When O9Si2Sr3Zr (#14) is calculated with r2SCAN shifted to the HSE06 gap, the direct absorption onset at α = 1 μm⁻¹ is 6.42 eV, the calculated absorption onset relative to the band gap is 0.20 eV, the direct absorption onset at α = 10 μm⁻¹ is 6.83 eV, the direct absorption coefficient at 589 nm is 0.00 per μm and the ideal solar cell efficiency η (thickness L = 0.5 μm, direct absorption) is 0.0 %.
When C10H9NO (#4) is calculated with r2SCAN+rVV10 shifted to the HSE06 gap, the direct absorption onset at α = 1 μm⁻¹ is 4.27 eV, the calculated absorption onset relative to the band gap is 0.00 eV, the direct absorption onset at α = 10 μm⁻¹ is 4.33 eV, the direct absorption coefficient at 589 nm is 0.00 per μm and the ideal solar cell efficiency η (thickness L = 0.5 μm, direct absorption) is 0.0 %.
We ran r2SCAN+rVV10 shifted to the HSE06 gap on Br2Ca2O2Zn (#139) and found that its direct absorption onset at α = 1 μm⁻¹ is 5.91 eV, its calculated absorption onset relative to the band gap is 2.48 eV, its direct absorption onset at α = 10 μm⁻¹ is 6.13 eV, its direct absorption coefficient at 589 nm is 0.00 per μm and its ideal solar cell efficiency η (thickness L = 0.5 μm, direct absorption) is 0.0 %.
We ran r2SCAN+rVV10 shifted to the HSE06 gap on C13H16FNO (P21) and found that its direct absorption onset at α = 1 μm⁻¹ is 4.78 eV, its calculated absorption onset relative to the band gap is 0.00 eV, its direct absorption onset at α = 10 μm⁻¹ is 4.87 eV, its direct absorption coefficient at 589 nm is 0.00 per μm and its ideal solar cell efficiency η (thickness L = 0.5 μm, direct absorption) is 0.0 %.
When Dy2O6Rb3Tm (#12) is calculated with r2SCAN shifted to the HSE06 gap (remark: 4f levels left out), the direct absorption onset at α = 1 μm⁻¹ is 5.28 eV, the calculated absorption onset relative to the band gap is 0.18 eV, the direct absorption onset at α = 10 μm⁻¹ is 5.58 eV, the direct absorption coefficient at 589 nm is 0.00 per μm and the ideal solar cell efficiency η (thickness L = 0.5 μm, direct absorption) is 0.0 %.
When F6InNb (#166) is calculated with r2SCAN shifted to the HSE06 gap, the direct absorption onset at α = 1 μm⁻¹ is 4.81 eV, the calculated absorption onset relative to the band gap is 0.09 eV, the direct absorption onset at α = 10 μm⁻¹ is 4.88 eV, the direct absorption coefficient at 589 nm is 0.00 per μm and the ideal solar cell efficiency η (thickness L = 0.5 μm, direct absorption) is 0.0 %.
When As2AuF12 (#2) is calculated with r2SCAN+rVV10 shifted to the HSE06 gap, the direct absorption onset at α = 1 μm⁻¹ is 3.21 eV, the calculated absorption onset relative to the band gap is 0.03 eV, the direct absorption onset at α = 10 μm⁻¹ is 5.78 eV, the direct absorption coefficient at 589 nm is 0.00 per μm and the ideal solar cell efficiency η (thickness L = 0.5 μm, direct absorption) is 0.5 %.
We ran r2SCAN+rVV10 shifted to the HSE06 gap on CaCl2H6N2 (#74) and found that its direct absorption onset at α = 1 μm⁻¹ is 6.53 eV, its calculated absorption onset relative to the band gap is 0.06 eV, its direct absorption onset at α = 10 μm⁻¹ is 7.53 eV, its direct absorption coefficient at 589 nm is 0.00 per μm and its ideal solar cell efficiency η (thickness L = 0.5 μm, direct absorption) is 0.0 %.